TASK gives In replacing Hf near the interface of an amorphous HfO2 layer on amorphous InGaZn4O7 (5.8 Å into the amorphous HfO2 from interface 1, at a site bonded to 7 O) (remark: one site in one model; shallow levels aren't counted) a stable charge across the gap of amorphous InGaZn4O7 of -1 e.

RPBE//r2SCAN+rVV10 predicts that the etch step (*Si)3SiBr + Br(g) → (*Si)2SiBr2 + *Si• (Br• breaking the Si-Si back bond) on Si(111) terminated with one Br per outermost Si atom (1.15 nm² cell) (remark: r2SCAN+rVV10 missed its lab check on barriers; a higher saddle may lie on the way; a lower path may exist; its electronic state is in doubt; semilocal DFT tends to lower or remove radicals' barriers; the saddle covers only part of the step; without the halogen atom's spin-orbit coupling) has a transition-state energy (relative to the separated reactants) of 2.43 eV.

rev-vdW-DF2 predicts that the reaction H2O* → OH* + H* on Mo(110) precovered with 15.2 O per nm² (1.12 nm² cell) (remark: this method missed its lab check on clean surfaces' barriers; the barrier may be too high, as the path starts above the reactants' lowest state; the surface itself rearranges; the layer rearranges into a higher form than its reference, and a lower one may exist) has an energy of the transition state relative to the gas-phase reactant of 3.16 eV and an energy of the transition state less that on the clean surface, both relative to the gas of 3.47 eV.

HSE06 on r2SCAN geometries predicts that an O atom (bonded to 3 In and 1 Zn; 2.58 Å from the defect) at interstitial H (charge +1; as a hydroxyl; nearest metals In at 2.6 Å, In at 2.6 Å, In at 2.7 Å, In at 3.1 Å and In at 3.3 Å) in amorphous In-Ga-Zn oxide (In:Ga:Zn = 3:1:2) (remark: such values missed their lab check; a learned potential made the glass; the sign means little, as η is near 1) has a quadrupole coupling C_Q of ¹⁷O of -1.38 MHz.

r2SCAN-D4//ωB97X-D3(BJ) gives the bimolecular oxidative-addition reaction between Ru(CO)3(g) and H2(g) producing RuH2(CO)3(g) (remark: the same calculation in ωB97M-V missed its lab check on transition metals' reaction enthalpies) a reaction enthalpy at 298 K of -122.4 kJ/mol.

r2SCAN meta-GGA gives Hf_{In} in IGZO in P2/m, No. 10 (Ga and Zn ordered in rows, charge +1, on the In site with 6 O at 2.17 to 2.23 Å) a Bader charge of O (mean over 3 atoms 2.1 Å from the defect's centre) of -1.31 e, a Bader charge of O (mean over 2 atoms 2.2 Å from the defect's centre) of -1.31 e, a Bader charge of O (mean over 2 atoms 2.3 Å from the defect's centre) of -1.32 e, a Bader charge of Zn (mean over 2 atoms 3.3 Å from the defect's centre) of 1.34 e, a Bader charge of Ga (one atom 3.3 Å from the defect's centre) of 1.93 e and a Bader charge of In (mean over 2 atoms 3.3 Å from the defect's centre) of 1.94 e.

ωB97M-V//ωB97X-D3(BJ) gives the ligand-exchange reaction Cu(acac)2(g) + Zn(C2H5)2(g) → Cu(C2H5)(acac)(g) + Zn(C2H5)(acac)(g) (acac: acetylacetonate) (remark: not checked against measurements) a reaction enthalpy at 298 K of 12.6 kJ/mol, a Gibbs energy of reaction at 100 °C and 1 bar of 2.9 kJ/mol, a Gibbs energy of reaction at 200 °C and 1 bar of 0.4 kJ/mol, a Gibbs energy of reaction at 300 °C and 1 bar of -2.2 kJ/mol and a Gibbs energy of reaction at 400 °C and 1 bar of -4.8 kJ/mol.

PBEsol (partly with r2SCAN force constants) + T-matrix and Boltzmann transport gives Si_{Hf} in monoclinic hafnium oxide (neutral, Si relaxed off the site, 1e20 defects/cm³, averaged over directions) (remark: the same calculation in r2SCAN missed its lab check; the host's anharmonic force constants fit less well than usual; rough, as an atom is too loosely held to be harmonic) a lattice thermal conductivity at 300 K (with only the defect's mass change) of 12.3 W/(m K) and a lattice thermal conductivity at 300 K (with only the defect's force-constant change) of 8.12 W/(m K).

ωB97M-V//r2SCAN+rVV10 predicts that the etch step (*Ge)SiF3 + HF(g) → *GeH + SiF4(g) (HF breaking the last Si-Ge back bond; once the site has reacted with 2 HF) on Si0.5Ge0.5(100)-(2×1), with one H on each dimer atom (at a site where one Si atom starts bonded to F at 1.58, F at 1.59, F at 1.59, Ge at 2.37 Å, 1.22 nm² cell) (remark: not checked against measurements; one random arrangement of the alloy) has an adsorption energy before reaction (negative if bound) of -0.26 eV, a reaction energy (from the separated reactants to the separated products) of -1.29 eV, a reaction energy (from the separated reactants to the adsorbed products, before desorption) of -1.60 eV and a desorption energy of the gaseous product of 0.30 eV.

DFT-LDA predicts that perovskite SrTiO3 with 6 Zr for Ti in 8 formula units (one quasi-random cell, stress-free, space group P21, pseudocubic axes a ≤ b ≤ c) (remark: the same calculation in r2SCAN+rVV10 missed its lab check; the cell is polar, so this may be a frozen ferroelectric's response; omits the quantum motion that keeps real SrTiO3 non-polar) has a soft-mode frequency along a of 200 cm-1, a soft-mode frequency along b of 187 cm-1, a soft-mode frequency along c of 84 cm-1, a soft-mode share of the ionic permittivity along a of 0.13, a soft-mode share of the ionic permittivity along b of 0.16 and a soft-mode share of the ionic permittivity along c of 0.12.

r2SCAN + a Boltzmann size-effect model predicts that Rh2Si2Y in I4/mmm, No. 139 ((110) top surface, current along [1-10], single crystal with fully diffuse surfaces) (remark: not checked against measurements; its bulk resistivity comes from a calculation that missed its lab check) has a square-wire resistivity at 295 K (5 nm wide) of 69.6 μΩ cm, a square-wire resistivity at 295 K (10 nm wide) of 47.4 μΩ cm and a square-wire resistivity at 295 K (20 nm wide) of 36.0 μΩ cm.

DFT-LDA gives the P21/c monoclinic phase of ZrO2 with N dopants at 3.12% of anion sites and charge-neutralizing O vacancies at 1.56% of sites (stress-free, Zr32O61N2 cell) (remark: not checked against measurements) a shortest edge of the pseudocubic cell of 5.099 Å, a middle edge of the pseudocubic cell of 5.175 Å and a longest edge of the pseudocubic cell of 5.252 Å.